Calculated properties

| compound | system | method | remark | result |
|---|---|---|---|---|
| HF<sub>2</sub>⁻ attack in aqueous solution that breaks the Si–Si bond of SiF<sub>2</sub>-Si on a (100)-type edge of a ten-atom silicon cage passivated with hydrogen | 3 further explicit waters, etchant at 1 mol/L, associative path | ωB97M-V/C-PCM//B3LYP-D4 | this method missed its lab check; the change with temperature is unreliable; rough, as its top isn't a saddle | log10 of the Eyring rate per bond in s⁻¹ (80 °C, 1 mol/L of etchant) 5.5 |
| OH⁻ attack in aqueous solution that breaks the Si–Si bond of Si(OH)<sub>2</sub>-Si on a (100)-type edge of a ten-atom silicon cage passivated with hydrogen | 3 further explicit waters, etchant at 1 mol/L, associative path | PBE0-D3(BJ)/SMD//B3LYP-D4 | this method missed its lab check; the change with temperature is unreliable | log10 of the Eyring rate per bond in s⁻¹ (80 °C, 1 mol/L of etchant) 2.7 |
| Al–Sb bond oxidation in Al(OH)<sub>2</sub>(H<sub>2</sub>O)-SbH<sub>2</sub> (AlSb cluster model) by aqueous Br<sub>2</sub> | 3 further explicit waters, etchant at 1 mol/L, one-step oxidation | LC-ωPBE-D3(BJ)/SMD//B3LYP-D4 | this method missed its lab check; the change with temperature is unreliable; the metal has fewer neighbors than in many solids, so may react far more easily than its film; the metal may hold too few waters; ωB97M-V's barriers on metals are below measured ones | log10 of the Eyring rate per bond in s⁻¹ (80 °C, 1 mol/L of etchant) 5.6 |
| aqueous cleavage of the Zn-O bond of Zn(OH)(H2O)2-OZn(OH)(H2O)2 (a cluster model of an oxide of In, Ga, Zn or Sn, such as IGZO or ITO) by water (helped by NH3) | 3 further explicit waters, etchant at 1 mol/L, hydrolysis | r2SCAN-D4/SMD//B3LYP-D4 | this method missed its lab check; the change with temperature is unreliable; the metal has fewer neighbors than in many solids, so may react far more easily than its film; the metal may hold too few waters; ωB97M-V's barriers on metals are below measured ones; forms with a further bridge, which can be much lower, were left out | log10 of the Eyring rate per bond in s⁻¹ (80 °C, 1 mol/L of etchant) 3.6 |
| aqueous-phase scission of the silicon–nitrogen bond in Si(NH<sub>2</sub>)<sub>3</sub>-NHCH<sub>3</sub> (a molecular model for SiCN) by the HF<sub>2</sub>⁻ ion | 3 further explicit waters, etchant at 1 mol/L, associative path | r2SCAN-D4/SMD//B3LYP-D4 | this method missed its lab check; the change with temperature is unreliable; ωB97M-V's Si-N barriers are far below those from measured etch rates | log10 of the Eyring rate per bond in s⁻¹ (80 °C, 1 mol/L of etchant) 8.0 |
| reaction of SiH<sub>3</sub>-NHSiH<sub>3</sub> (H-rich nitride or polysilazane model cluster) with liquid water to break the Si–N bond with the aid of H<sub>3</sub>PO<sub>4</sub> | 3 further explicit waters, etchant at 1 mol/L, associative path | PBE0-D3(BJ)/SMD//B3LYP-D4 | this method missed its lab check; the change with temperature is unreliable; ωB97M-V's Si-N barriers are far below those from measured etch rates | log10 of the Eyring rate per bond in s⁻¹ (80 °C, 1 mol/L of etchant) 3.7; log10 of the Eyring rate per bond in s⁻¹ (160 °C, 1 mol/L of etchant) 3.7 |
| Si-O bond breaking by H2O, with assistance from H<sub>3</sub>PO<sub>4</sub>, in the water-solvated Si(OH)<sub>2</sub>F-OSiH<sub>3</sub> cluster model of SiO<sub>2</sub> | 3 further explicit waters, etchant at 1 mol/L, associative path | LC-ωPBE-D3(BJ)/SMD//B3LYP-D4 | this method missed its lab check; the change with temperature is unreliable | log10 of the Eyring rate per bond in s⁻¹ (80 °C, 1 mol/L of etchant) 3.4; log10 of the Eyring rate per bond in s⁻¹ (160 °C, 1 mol/L of etchant) 3.3 |
| aqueous cleavage of the Si-Si bond of SiH3-SiH3 (a cluster model of silicon) by two HF | 3 further explicit waters, etchant at 1 mol/L, its parts already together, direct path with no adduct | PBE0-D3(BJ)/SMD//B3LYP-D4 | this method missed its lab check; the change with temperature is unreliable | log10 of the Eyring rate per bond in s⁻¹ (80 °C, 1 mol/L of preassociated etchant) -6.1 |
| the aqueous oxidation of the Si-Si bond of Si(OH)3-SiH3 (a cluster model of silicon) by HO2⁻ | 4 further explicit waters, etchant at 1 mol/L, multistep oxidation | PBE0-D3(BJ)/SMD//B3LYP-D4 | this method missed its lab check; the change with temperature is unreliable | log10 of the Eyring rate per bond in s⁻¹ (80 °C, 1 mol/L of etchant) 5.8 |
| aqueous oxidation of the Si-Sb bond of SiH2(OH)-SbH2 (a cluster model of antimony-doped silicon) by H2O2 | 3 further explicit waters, etchant at 1 mol/L, multistep oxidation | LC-ωPBE-D3(BJ)/SMD//B3LYP-D4 | this method missed its lab check; the change with temperature is unreliable | log10 of the Eyring rate per bond in s⁻¹ (80 °C, 1 mol/L of etchant) -4.6 |
| the aqueous cleavage of the Si-H bond of SiH(SiH3)2-H (a cluster model of silicon) by water (helped by H3PO4) | 3 further explicit waters, etchant at 1 mol/L, direct path with no adduct | PBE0-D3(BJ)/SMD//B3LYP-D4 | this method missed its lab check; the change with temperature is unreliable | log10 of the Eyring rate per bond in s⁻¹ (80 °C, 1 mol/L of etchant) -6.8; log10 of the Eyring rate per bond in s⁻¹ (160 °C, 1 mol/L of etchant) -4.9 |
| the aqueous cleavage of the Si-Ge bond of SiH2(OH)-Ge(GeH3)3 (a cluster model of SiGe) by HF2⁻ | 3 further explicit waters, etchant at 1 mol/L, associative path | PBE0-D3(BJ)/SMD//B3LYP-D4 | this method missed its lab check; the change with temperature is unreliable; ωB97M-V's barriers for Ge and SiGe are far above those from measured etch rates | log10 of the Eyring rate per bond in s⁻¹ (80 °C, 1 mol/L of etchant) 3.2 |
| aqueous-phase scission of the Si-O linkage by HCl in the Si(OSiH<sub>3</sub>)<sub>2</sub>(CH<sub>3</sub>)-OSiH<sub>3</sub> cluster representing a low-κ SiCOH dielectric | 3 further explicit waters, etchant at 1 mol/L, its parts already together, direct path with no adduct | LC-ωPBE-D3(BJ)/SMD//B3LYP-D4 | this method missed its lab check; the change with temperature is unreliable | log10 of the Eyring rate per bond in s⁻¹ (80 °C, 1 mol/L of preassociated etchant) -1.8 |
| SiH(GeH<sub>3</sub>)F-H + H2O (aqueous Si-H cleavage, SiGe cluster model) | 3 further explicit waters, in pure water, associative path | DLPNO-CCSD(T)/CBS//B3LYP-D4 plus ωB97M-V/SMD solvation | this method missed its lab check; the change with temperature is unreliable | log10 of the Eyring rate per bond in s⁻¹ (80 °C, in pure water) -1.2; log10 of the Eyring rate per bond in s⁻¹ (160 °C, in pure water) 0.0 |
| the aqueous cleavage of the Si-O bond of Si-OH at a corner of the cube Si8O12, whose other corners bear H (a cluster model of SiO2) by HF with H3O⁺ | 3 further explicit waters, etchant at 1 mol/L, its parts already together, associative path | LC-ωPBE-D3(BJ)/SMD//B3LYP-D4 | this method missed its lab check; the change with temperature is unreliable | log10 of the Eyring rate per bond in s⁻¹ (80 °C, 1 mol/L of preassociated etchant) 0.6 |
| the aqueous cleavage of the Ge-H bond of GeH(GeH3)(OH)-H (a cluster model of germanium) by F⁻ | 3 further explicit waters, etchant at 1 mol/L, associative path | LC-ωPBE-D3(BJ)/SMD//B3LYP-D4 | this method missed its lab check; the change with temperature is unreliable; rough, as its top isn't a saddle; ωB97M-V's barriers for Ge and SiGe are far above those from measured etch rates | log10 of the Eyring rate per bond in s⁻¹ (80 °C, 1 mol/L of etchant) -11.9 |